monoclinic Cs4ZnO3 (P21/c)
functional: r2SCAN+rVV10 shifted to the HSE06 gap
RI (long-wavelength limit): 1.87
electronic part of the relative permittivity (εel): 3.51
589 nm refractive index: 1.93
zero-frequency electronic birefringence Δn(0): 0.058
birefringence (λ = 589 nm): 0.077
Abbe number: 20

Ba3Hf2VO9 (C2/m)
functional: r2SCAN+U shifted to the HSE06 gap
RI (long-wavelength limit): 2.09
electronic part of the relative permittivity (εel): 4.37
589 nm refractive index: 2.14
zero-frequency electronic birefringence Δn(0): 0.067
birefringence (λ = 589 nm): 0.082
Abbe number: 29

SrSi2-type barium disilicide
functional: r2SCAN shifted to the HSE06 gap
RI (long-wavelength limit): 4.66
electronic part of the relative permittivity (εel): 21.7
589 nm refractive index: 5.32
direct absorption edge (α = 1 μm⁻¹): 0.48 eV
calculated offset of the absorption onset above the band gap: 0.11 eV
direct absorption edge (α = 10 μm⁻¹): 1.34 eV

monoclinic ordered Sr0.5Ca0.5SnTe2 (P2/m)
functional: r2SCAN+rVV10 shifted to the HSE06 gap
RI (long-wavelength limit): 3.28
electronic part of the relative permittivity (εel): 10.8
589 nm refractive index: 4.21
zero-frequency electronic birefringence Δn(0): 0.117
birefringence (λ = 589 nm): 0.505
direct absorption edge (α = 1 μm⁻¹): 1.85 eV

La6Sb4O12Te3 (Fd-3m)
functional: r2SCAN shifted to the HSE06 gap
RI (long-wavelength limit): 2.60
electronic part of the relative permittivity (εel): 6.78
589 nm refractive index: 2.87
direct absorption edge (α = 1 μm⁻¹): 1.62 eV
calculated offset of the absorption onset above the band gap: 0.50 eV
direct absorption edge (α = 10 μm⁻¹): 2.55 eV

orthorhombic C12H12N2O7 (P21212)
functional: r2SCAN+rVV10 shifted to the HSE06 gap
RI (long-wavelength limit): 1.75
electronic part of the relative permittivity (εel): 3.07
589 nm refractive index: 1.80
zero-frequency electronic birefringence Δn(0): 0.322
birefringence (λ = 589 nm): 0.361
Abbe number: 22

SnGe2O6 (C2/c)
functional: r2SCAN shifted to the HSE06 gap
RI (long-wavelength limit): 1.76
electronic part of the relative permittivity (εel): 3.09
589 nm refractive index: 1.78
zero-frequency electronic birefringence Δn(0): 0.022
birefringence (λ = 589 nm): 0.024
Abbe number: 41

orthorhombic C7H10ClN (Pca21)
functional: r2SCAN+rVV10 shifted to the HSE06 gap
RI (long-wavelength limit): 1.74
electronic part of the relative permittivity (εel): 3.02
589 nm refractive index: 1.77
zero-frequency electronic birefringence Δn(0): 0.149
birefringence (λ = 589 nm): 0.166
Abbe number: 29

orthorhombic BaAl2O4 (barium aluminate) (Ama2)
functional: r2SCAN shifted to the HSE06 gap
RI (long-wavelength limit): 1.67
electronic part of the relative permittivity (εel): 2.77
589 nm refractive index: 1.68
zero-frequency electronic birefringence Δn(0): 0.010
birefringence (λ = 589 nm): 0.011
Abbe number: 57
experiment: BaAl2O4 (P63): refractive index 1.683 (at 589 nm)

monoclinic BaCd(SO4)2 (C2/m)
functional: r2SCAN shifted to the HSE06 gap
RI (long-wavelength limit): 1.62
electronic part of the relative permittivity (εel): 2.61
589 nm refractive index: 1.63
zero-frequency electronic birefringence Δn(0): 0.037
birefringence (λ = 589 nm): 0.039
Abbe number: 73

CsLaTeBr2 (Cmcm)
functional: r2SCAN shifted to the HSE06 gap + SOC
RI (long-wavelength limit): 2.10
electronic part of the relative permittivity (εel): 4.42
589 nm refractive index: 2.17
zero-frequency electronic birefringence Δn(0): 0.221
birefringence (λ = 589 nm): 0.230
direct absorption edge (α = 1 μm⁻¹): 1.62 eV

rhombohedral K3Na3PbCl8 (R-3m)
functional: r2SCAN+rVV10 shifted to the HSE06 gap
RI (long-wavelength limit): 1.67
electronic part of the relative permittivity (εel): 2.79
589 nm refractive index: 1.70
zero-frequency electronic birefringence Δn(0): 0.007
birefringence (λ = 589 nm): 0.008
Abbe number: 32

triclinic BaPdF5 (P-1)
functional: r2SCAN shifted to the HSE06 gap
RI (long-wavelength limit): 1.87
electronic part of the relative permittivity (εel): 3.51
589 nm refractive index: 2.19
zero-frequency electronic birefringence Δn(0): 0.400
birefringence (λ = 589 nm): 1.081
direct absorption edge (α = 1 μm⁻¹): 2.44 eV

RbMnP2O7 (P21/c)
functional: r2SCAN+U shifted to the HSE06 gap
RI (long-wavelength limit): 1.68
electronic part of the relative permittivity (εel): 2.83
589 nm refractive index: 1.72
zero-frequency electronic birefringence Δn(0): 0.138
birefringence (λ = 589 nm): 0.176
Abbe number: 22

monoclinic CdSn2O2BrCl (Cm)
functional: r2SCAN+rVV10 shifted to the HSE06 gap
RI (long-wavelength limit): 2.20
electronic part of the relative permittivity (εel): 4.82
589 nm refractive index: 2.31
zero-frequency electronic birefringence Δn(0): 0.119
birefringence (λ = 589 nm): 0.168
Abbe number: 13

cubic FrMgPO4·6H2O (F-43m)
functional: r2SCAN shifted to the HSE06 gap
RI (long-wavelength limit): 1.51
electronic part of the relative permittivity (εel): 2.29
589 nm refractive index: 1.52
Abbe number: 79
direct absorption edge (α = 1 μm⁻¹): 7.58 eV
calculated offset of the absorption onset above the band gap: 1.29 eV

trigonal LiTlNpCl6 (P-31c)
functional: r2SCAN+rVV10 shifted to the HSE06 gap
RI (long-wavelength limit): 1.81
electronic part of the relative permittivity (εel): 3.28
589 nm refractive index: 1.86
zero-frequency electronic birefringence Δn(0): 0.003
birefringence (λ = 589 nm): 0.005
Abbe number: 22

tetragonal TbSF (P4/nmm)
functional: r2SCAN shifted to the HSE06 gap
RI (long-wavelength limit): 2.32
electronic part of the relative permittivity (εel): 5.36
589 nm refractive index: 2.42
zero-frequency electronic birefringence Δn(0): 0.186
birefringence (λ = 589 nm): 0.244
direct absorption edge (α = 1 μm⁻¹): 2.62 eV

orthorhombic La2InSbO7 (Imma)
functional: r2SCAN shifted to the HSE06 gap
RI (long-wavelength limit): 1.98
electronic part of the relative permittivity (εel): 3.93
589 nm refractive index: 2.02
zero-frequency electronic birefringence Δn(0): 0.001
birefringence (λ = 589 nm): 0.002
Abbe number: 37

tetragonal BaPt2Se3 (P41212)
functional: r2SCAN+rVV10 shifted to the HSE06 gap
RI (long-wavelength limit): 2.85
electronic part of the relative permittivity (εel): 8.13
589 nm refractive index: 3.29
zero-frequency electronic birefringence Δn(0): 0.341
birefringence (λ = 589 nm): 0.678
direct absorption edge (α = 1 μm⁻¹): 2.23 eV

rhombohedral Rb4ZnBi2 (R-3m)
functional: r2SCAN+rVV10 shifted to the HSE06 gap
RI (long-wavelength limit): 2.47
electronic part of the relative permittivity (εel): 6.09
589 nm refractive index: 3.22
zero-frequency electronic birefringence Δn(0): 0.590
birefringence (λ = 589 nm): 1.567
direct absorption edge (α = 1 μm⁻¹): 1.58 eV

hexagonal La3AuGeSe7 (P63)
functional: r2SCAN+rVV10 shifted to the HSE06 gap
RI (long-wavelength limit): 2.83
electronic part of the relative permittivity (εel): 8.01
589 nm refractive index: 3.13
zero-frequency electronic birefringence Δn(0): 0.078
birefringence (λ = 589 nm): 0.114
direct absorption edge (α = 1 μm⁻¹): 2.42 eV

rhombohedral Pb4RhSb3O13 (R3m)
functional: r2SCAN shifted to the HSE06 gap
RI (long-wavelength limit): 2.31
electronic part of the relative permittivity (εel): 5.35
589 nm refractive index: 2.43
zero-frequency electronic birefringence Δn(0): 0.024
birefringence (λ = 589 nm): 0.039
direct absorption edge (α = 1 μm⁻¹): 2.74 eV

NaLi2PdCl6 (P1)
functional: r2SCAN shifted to the HSE06 gap
RI (long-wavelength limit): 1.98
electronic part of the relative permittivity (εel): 3.91
589 nm refractive index: 2.02
zero-frequency electronic birefringence Δn(0): 0.089
birefringence (λ = 589 nm): 0.097
direct absorption edge (α = 1 μm⁻¹): 1.94 eV